Calculated properties

We ran DFT-PBEsol on AgPd in P3m1 and found that its e-ph resistivity at 300 K (I ∥ ab) is 5.228 μΩ-cm, its phonon resistivity ρph parallel to c at T = 300 K is 6.362 μΩ-cm, its electron-phonon coupling constant λ is 0.164 and its electron mean free path (EMFP) at 300 K is 20.70 nm.
When TaAu₃Al₂ in P4/mmm is calculated with DFT (r2SCAN), the e-ph resistivity at 300 K (I ∥ ab) is 17.28 μΩ-cm, the phonon resistivity ρph parallel to c at T = 300 K is 23.15 μΩ-cm and the electron mean free path (EMFP) at 300 K is 7.551 nm.
When YAuNiGe₂ in I4̄m2 (on the lattice of YCuNiGe2) is calculated with DFT (r2SCAN), the e-ph resistivity at 300 K (I ∥ ab) is 21.94 μΩ-cm, the phonon resistivity ρph parallel to c at T = 300 K is 10.60 μΩ-cm, the electron-phonon coupling constant λ is 0.384 and the electron mean free path (EMFP) at 300 K is 8.468 nm.
When HfNbGe₂ in R3̄m is calculated with DFT (r2SCAN), the e-ph resistivity at 300 K (I ∥ ab) is 48.69 μΩ-cm, the phonon resistivity ρph parallel to c at T = 300 K is 59.99 μΩ-cm, the electron-phonon coupling constant λ is 0.616 and the electron mean free path (EMFP) at 300 K is 3.240 nm.
When TiCuZn in P4mm is calculated with DFT (r2SCAN), the e-ph resistivity at 300 K (I ∥ ab) is 23.10 μΩ-cm, the phonon resistivity ρph parallel to c at T = 300 K is 29.90 μΩ-cm, the electron-phonon coupling constant λ is 0.629 and the electron mean free path (EMFP) at 300 K is 3.808 nm.
When NbPt₃ in P4/mmm (on the lattice of MoPt3) is calculated with DFT-PBEsol, the e-ph resistivity at 300 K (I ∥ ab) is 7.049 μΩ-cm, the phonon resistivity ρph parallel to c at T = 300 K is 19.43 μΩ-cm, the electron-phonon coupling constant λ is 0.429 and the electron mean free path (EMFP) at 300 K is 7.886 nm.
We ran DFT-PBEsol on SrHfCu₄Al₂ in P6̄m2 (on the lattice of CaHfCu4Al2) and found that its e-ph resistivity at 300 K (I ∥ ab) is 18.86 μΩ-cm, its phonon resistivity ρph parallel to c at T = 300 K is 95.55 μΩ-cm, its electron-phonon coupling constant λ is 0.315 and its electron mean free path (EMFP) at 300 K is 6.608 nm.
When Ru₂Pt in P6₃/mmc is calculated with DFT (r2SCAN), the e-ph resistivity at 300 K (I ∥ ab) is 12.79 μΩ-cm, the phonon resistivity ρph parallel to c at T = 300 K is 16.54 μΩ-cm, the electron-phonon coupling constant λ is 0.605 and the electron mean free path (EMFP) at 300 K is 4.286 nm.
When Zn2LaSi2 in P4/mmm (on the lattice of Mg2LaSi2) is calculated with DFT-PBEsol, the e-ph resistivity at 300 K (I ∥ ab) is 38.77 μΩ-cm, the phonon resistivity ρph parallel to c at T = 300 K is 43.45 μΩ-cm, the electron-phonon coupling constant λ is 0.977 and the electron mean free path (EMFP) at 300 K is 5.227 nm.
When CaLuTeSe in R3m is calculated with DFT (r2SCAN), the e-ph resistivity at 300 K (I ∥ ab) is 32.83 μΩ-cm, the phonon resistivity ρph parallel to c at T = 300 K is 52.40 μΩ-cm, the electron-phonon coupling constant λ is 0.432 and the electron mean free path (EMFP) at 300 K is 5.678 nm.
We ran DFT (r2SCAN) on W₄Ag in I4/m and found that its e-ph resistivity at 300 K (I ∥ ab) is 44.49 μΩ-cm, its phonon resistivity ρph parallel to c at T = 300 K is 29.05 μΩ-cm, its electron-phonon coupling constant λ is 0.749 and its electron mean free path (EMFP) at 300 K is 3.321 nm.
When Sc3AgGa5 in P-62m is calculated with DFT-PBEsol, the e-ph resistivity at 300 K (I ∥ ab) is 61.84 μΩ-cm, the phonon resistivity ρph parallel to c at T = 300 K is 55.83 μΩ-cm, the electron-phonon coupling constant λ is 0.905 and the electron mean free path (EMFP) at 300 K is 4.265 nm.
We ran DFT (r2SCAN) on VZn₃Ga₃ in R3̄m and found that its e-ph resistivity at 300 K (I ∥ ab) is 13.44 μΩ-cm, its phonon resistivity ρph parallel to c at T = 300 K is 21.08 μΩ-cm, its electron-phonon coupling constant λ is 0.314 and its electron mean free path (EMFP) at 300 K is 10.10 nm.
We ran DFT (r2SCAN) on AuSiP2 in P-4m2 and found that its e-ph resistivity at 300 K (I ∥ ab) is 41.72 μΩ-cm, its phonon resistivity ρph parallel to c at T = 300 K is 76.89 μΩ-cm, its electron-phonon coupling constant λ is 0.545 and its electron mean free path (EMFP) at 300 K is 4.851 nm.
We ran DFT-PBEsol on PtNiSi2 in P4mm and found that its e-ph resistivity at 300 K (I ∥ ab) is 18.02 μΩ-cm, its phonon resistivity ρph parallel to c at T = 300 K is 11.39 μΩ-cm, its electron-phonon coupling constant λ is 0.255 and its electron mean free path (EMFP) at 300 K is 12.86 nm.
When TaMoRh6 in P-6m2 is calculated with DFT (r2SCAN), the e-ph resistivity at 300 K (I ∥ ab) is 14.59 μΩ-cm, the phonon resistivity ρph parallel to c at T = 300 K is 14.57 μΩ-cm, the electron-phonon coupling constant λ is 0.296 and the electron mean free path (EMFP) at 300 K is 9.311 nm.
When MgCd₅ in P6̄2m is calculated with DFT-PBEsol, the e-ph resistivity at 300 K (I ∥ ab) is 12.31 μΩ-cm, the phonon resistivity ρph parallel to c at T = 300 K is 8.977 μΩ-cm, the electron-phonon coupling constant λ is 0.408 and the electron mean free path (EMFP) at 300 K is 13.54 nm.
We ran DFT (r2SCAN) on TiZr₂Si₂ in P4/mbm (on the lattice of TiTa2Si2) and found that its e-ph resistivity at 300 K (I ∥ ab) is 35.69 μΩ-cm, its phonon resistivity ρph parallel to c at T = 300 K is 29.07 μΩ-cm, its electron-phonon coupling constant λ is 0.419 and its electron mean free path (EMFP) at 300 K is 3.868 nm.
When TiAlSb in P4/nmm is calculated with DFT (r2SCAN), the e-ph resistivity at 300 K (I ∥ ab) is 29.76 μΩ-cm, the phonon resistivity ρph parallel to c at T = 300 K is 83.33 μΩ-cm, the electron-phonon coupling constant λ is 0.691 and the electron mean free path (EMFP) at 300 K is 3.454 nm.
We ran DFT (r2SCAN) on Ti2NbSn in P4/mmm and found that its e-ph resistivity at 300 K (I ∥ ab) is 29.82 μΩ-cm, its phonon resistivity ρph parallel to c at T = 300 K is 35.48 μΩ-cm, its electron-phonon coupling constant λ is 0.402 and its electron mean free path (EMFP) at 300 K is 4.375 nm.
When LaCu2Ag3 in P6/mmm is calculated with DFT (r2SCAN) (remark: doubtful), the e-ph resistivity at 300 K (I ∥ ab) is 46.03 μΩ-cm, the phonon resistivity ρph parallel to c at T = 300 K is 17.51 μΩ-cm, the electron-phonon coupling constant λ is 0.549 and the electron mean free path (EMFP) at 300 K is 4.351 nm.
When TiHfCu₂Ge₄ in P4mm (on the lattice of TiTaCu2Ge4) is calculated with DFT-PBEsol, the e-ph resistivity at 300 K (I ∥ ab) is 20.28 μΩ-cm, the phonon resistivity ρph parallel to c at T = 300 K is 33.15 μΩ-cm, the electron-phonon coupling constant λ is 0.369 and the electron mean free path (EMFP) at 300 K is 7.069 nm.
We ran DFT (r2SCAN) on body-centered cubic K (+1% biaxial strain in the (001) plane) and found that its e-ph resistivity at 300 K (I ∥ ab) is 3.687 μΩ-cm, its phonon resistivity ρph parallel to c at T = 300 K is 3.632 μΩ-cm, its electron-phonon coupling constant λ is 0.111 and its electron mean free path (EMFP) at 300 K is 62.86 nm. Experiment gives unstrained K (Im-3m) a resistivity of 6.15 μΩ cm (273 K), a resistivity of 6.15 μΩ cm (DC) and an electron–phonon coupling constant of 0.11 (point-contact (transport-like) lambda, free-electron model, point-contact spectroscopy).
We ran DFT (r2SCAN) on Ta4GeSi in I422 and found that its e-ph resistivity at 300 K (I ∥ ab) is 52.61 μΩ-cm, its phonon resistivity ρph parallel to c at T = 300 K is 34.00 μΩ-cm, its electron-phonon coupling constant λ is 0.491 and its electron mean free path (EMFP) at 300 K is 4.071 nm.
When LaSi₂ in P6/mmm is calculated with DFT (r2SCAN) (remark: doubtful), the e-ph resistivity at 300 K (I ∥ ab) is 28.66 μΩ-cm, the phonon resistivity ρph parallel to c at T = 300 K is 71.58 μΩ-cm, the electron-phonon coupling constant λ is 1.238 and the electron mean free path (EMFP) at 300 K is 2.836 nm. When LaSi2 (tetragonal, I41/amd) is measured, the resistivity is 236 μΩ cm. When LaSi2 (tetragonal, ThSi2 type, I41/amd) is measured, the resistivity is 273 μΩ cm.
We ran DFT-PBEsol on TiAs in P63/mmc (at 2.5 GPa) and found that its e-ph resistivity at 300 K (I ∥ ab) is 28.55 μΩ-cm, its phonon resistivity ρph parallel to c at T = 300 K is 33.57 μΩ-cm, its electron-phonon coupling constant λ is 0.162 and its electron mean free path (EMFP) at 300 K is 8.641 nm.
We ran DFT (r2SCAN) on YMgPd₆ in P4/mmm (on the lattice of CaMgPd6) and found that its e-ph resistivity at 300 K (I ∥ ab) is 18.32 μΩ-cm, its phonon resistivity ρph parallel to c at T = 300 K is 17.84 μΩ-cm, its electron-phonon coupling constant λ is 0.389 and its electron mean free path (EMFP) at 300 K is 9.179 nm.
When ZrTi₄VN₆ in R3 is calculated with DFT (r2SCAN), the e-ph resistivity at 300 K (I ∥ ab) is 77.07 μΩ-cm, the phonon resistivity ρph parallel to c at T = 300 K is 27.03 μΩ-cm, the electron-phonon coupling constant λ is 0.477 and the electron mean free path (EMFP) at 300 K is 4.010 nm.
We ran DFT-PBEsol on Rh₂LiSi₂ in P4/mbm (remark: doubtful) and found that its e-ph resistivity at 300 K (I ∥ ab) is 21.18 μΩ-cm, its phonon resistivity ρph parallel to c at T = 300 K is 22.50 μΩ-cm and its electron-phonon coupling constant λ is 0.317.
We ran DFT (r2SCAN) on Hf₂Ta₂CN₃ in P3m1 (on the lattice of Hf2Zr2CN3) and found that its e-ph resistivity at 300 K (I ∥ ab) is 281.5 μΩ-cm, its phonon resistivity ρph parallel to c at T = 300 K is 43.44 μΩ-cm, its electron-phonon coupling constant λ is 1.285 and its electron mean free path (EMFP) at 300 K is 1.800 nm.
We ran DFT-PBEsol on ScZr3 in P-6m2 (on the lattice of YZr3) and found that its e-ph resistivity at 300 K (I ∥ ab) is 75.95 μΩ-cm, its phonon resistivity ρph parallel to c at T = 300 K is 123.4 μΩ-cm, its electron-phonon coupling constant λ is 0.486 and its electron mean free path (EMFP) at 300 K is 2.815 nm.
When TiMoP₂ in P3̄m1 is calculated with DFT (r2SCAN) (remark: doubtful), the e-ph resistivity at 300 K (I ∥ ab) is 42.01 μΩ-cm, the phonon resistivity ρph parallel to c at T = 300 K is 51.07 μΩ-cm, the electron-phonon coupling constant λ is 0.515 and the electron mean free path (EMFP) at 300 K is 4.468 nm.